First-principles data

Calculations on PdBaGeSi2 (#107) with GGA-PBEsol yield an electronic density of states near the Fermi level (within about 0.2 eV) of 0.341 states/eV per atom, a Voigt–Reuss–Hill shear modulus of 48.31 GPa, a modulus of elasticity (Hill average) of 121.9 GPa, an elastic modulus C$_{11}$ of 144.2 GPa, an elastic modulus C$_{12}$ of 57.35 GPa and an elastic modulus C$_{13}$ of 57.34 GPa.

Calculations on a 2D sheet of Sn$_{2}$NbS$_{6}$ (No. 12) (1 monolayer) with HISS yield an electronic density of states near the Fermi level (within about 0.2 eV) of 0.162 states/eV per atom.

Calculations on a film with its surfaces parallel to the (110) planes of In$_{2}$AuPd (thickness ≈ 12 Å) with GGA-PBEsol (remark: doubtful) yield an electronic density of states near the Fermi level (within about 0.2 eV) of 0.313 states/eV per atom.

With GGA-PBEsol, we obtain for a film with its surfaces parallel to the (110) planes of InPd$_{2}$Hf (ca. 10 Å thick, outermost indium exchanged for tin) an electronic density of states near the Fermi level (within about 0.2 eV) of 0.499 states/eV per atom.